ωB97M-V/SMD//B3LYP-D4 with 12 explicit outer waters run on [Pb(C₂H₅O₇P₂)(H₂O)₃]⁻ anion in water, roughly square pyramidal, singlet, ligand bound by 2 phosphoryl O, protonated at alcohol O and phosphoryl O; ligand, in any protonation state: 1-hydroxyethane-1,1-diphosphonate finished: total intrinsic atomic orbital charge on the outer waters = -0.23 e
ωB97M-V/SMD//B3LYP-D4 with 12 explicit outer waters run on neutral complex [NiI₂(H₂O)₄] in water, geometry: octahedral, multiplicity: 3 finished: total intrinsic atomic orbital charge on the outer waters = 0.16 e
ωB97M-V/SMD//B3LYP-D4 with 12 explicit outer waters run on neutral complex [Sn(C₂O₄)₂(H₂O)₂] in water, octahedral, singlet, ligand bound by 4 carboxyl O; ligand, in any protonation state: oxalate finished: total intrinsic atomic orbital charge on the outer waters = 0.37 e
ωB97M-V/SMD//B3LYP-D4 with 12 explicit outer waters run on aqueous [WO(C₂O₄)₃]²⁻ ion, pentagonal bipyramidal, singlet, ligand bound by 6 carboxyl O; ligand, in any protonation state: oxalate finished: total intrinsic atomic orbital charge on the outer waters = -0.27 e
ωB97M-V/SMD//B3LYP-D4 with 12 explicit outer waters run on [CeF₄(H₂O)₃]⁻ anion in water, capped trigonal prismatic, doublet finished: total intrinsic atomic orbital charge on the outer waters = -0.24 e
ωB97M-V/SMD//B3LYP-D4 with 12 explicit outer waters run on aqueous [CeF5(OH)]²⁻, octahedral, singlet finished: total intrinsic atomic orbital charge on the outer waters = -0.50 e
ωB97M-V/SMD//B3LYP-D4 with 12 explicit outer waters run on aqueous [TaO(C2H4NO2)(OH)4]²⁻, octahedral, singlet, ligand bound by 1 amine N; ligand, in any protonation state: glycinate finished: total intrinsic atomic orbital charge on the outer waters = -0.67 e
ωB97M-V/SMD//B3LYP-D4 with 12 explicit outer waters run on [Zn(C₂H₂N₃)(C₂H₃N₃)(H₂O)₄]+ in aqueous media, octahedral, singlet, ligand bound by 2 ring N, protonated at ring N; ligand, in any protonation state: 1,2,4-triazole finished: total intrinsic atomic orbital charge on the outer waters = 0.19 e
ωB97M-V/SMD//B3LYP-D4 with 12 explicit outer waters run on aqueous [Ru(C₁₀H₁₂N₂O₈)(H₂O)]²⁻ ion, octahedral, singlet, ligand bound by 2 amine N and 3 carboxyl O; ligand, in any protonation state: ethylenediaminetetraacetate finished: total intrinsic atomic orbital charge on the outer waters = -0.59 e
ωB97M-V/SMD//B3LYP-D4 with 12 explicit outer waters run on [Ge(C₂H₃O₂)₂(OH)₃]⁻ anion in water, trigonal bipyramidal, singlet, ligand bound by 2 carboxyl O; ligand, in any protonation state: acetate finished: total intrinsic atomic orbital charge on the outer waters = -0.25 e
ωB97M-V/SMD//B3LYP-D4 with 12 explicit outer waters run on aqueous [Sn(C2H8N2)(C2H9N2)(OH)]²⁺, seesaw, singlet, ligand bound by 3 amine N, protonated at amine N; ligand, in any protonation state: ethylenediamine finished: total intrinsic atomic orbital charge on the outer waters = 0.12 e
ωB97M-V/SMD//B3LYP-D4 with 12 explicit outer waters run on aqueous [Fe(C3H4N2)2(H2O)4]²⁺, octahedral, quintet, ligand bound by 2 ring N, protonated at ring N ×2; ligand, in any protonation state: imidazole finished: total intrinsic atomic orbital charge on the outer waters = 0.45 e
ωB97M-V/SMD//B3LYP-D4 with 12 explicit outer waters run on aqueous [Fe(C6H5N3)2(H2O)4]³⁺, octahedral, sextet, ligand bound by 2 ring N, protonated at ring N ×2; ligand, in any protonation state: benzotriazole finished: total intrinsic atomic orbital charge on the outer waters = 0.83 e
ωB97M-V/SMD//B3LYP-D4 with 12 explicit outer waters run on aqueous [Ga(C2H8N2)3]³⁺, octahedral, singlet, ligand bound by 6 amine N; ligand, in any protonation state: ethylenediamine finished: total intrinsic atomic orbital charge on the outer waters = 0.32 e
ωB97M-V/SMD//B3LYP-D4 with 12 explicit outer waters run on neutral complex [Ga(C₁₀H₁₃N₂O₈)(H₂O)] in water, octahedral, singlet, ligand bound by 2 amine N and 3 carboxyl O, protonated at carboxyl O; ligand, in any protonation state: ethylenediaminetetraacetate finished: total intrinsic atomic orbital charge on the outer waters = -0.10 e
ωB97M-V/SMD//B3LYP-D4 with 12 explicit outer waters run on neutral complex [Ce(C₂H₅O₇P₂)(H₂O)₆] in water, dodecahedral, doublet, ligand bound by 2 phosphoryl O, protonated at alcohol O and phosphoryl O; ligand, in any protonation state: 1-hydroxyethane-1,1-diphosphonate finished: total intrinsic atomic orbital charge on the outer waters = 0.05 e
ωB97M-V/SMD//B3LYP-D4 with 12 explicit outer waters run on [Cd(SO₄)(OH)(H₂O)₃]⁻ anion in water, trigonal bipyramidal, singlet, ligand bound by 1 sulfuryl O; ligand, in any protonation state: sulfate finished: total intrinsic atomic orbital charge on the outer waters = -0.16 e
ωB97M-V/SMD//B3LYP-D4 with 12 explicit outer waters run on [Pd(C₂H₈N₂)(OH)(H₂O)]+ in aqueous media, square planar, singlet, ligand bound by 2 amine N; ligand, in any protonation state: ethylenediamine finished: total intrinsic atomic orbital charge on the outer waters = 0.04 e